DFT results

We ran r2SCAN on an O atom (bonded to 3 In and 1 Zn; 2.54 Å from the defect) at an O vacancy (charge 0; the missing O was bonded to 2 In and 2 Zn; nearest metals In at 1.7 Å, Zn at 1.9 Å, In at 2.1 Å, Zn at 2.1 Å and Ga at 3.4 Å) in InGaZnO4 (amorphous, low density, 5.24 g/cm³) (remark: not checked against measurements; a learned potential made the glass; with the core hole its sign may differ) and found that its initial-state O 1s binding-energy shift (relative to its element's mean in the defect-free film) is 0.23 eV and its initial-state O 1s binding-energy shift (relative to the same atom without the defect) is 0.39 eV.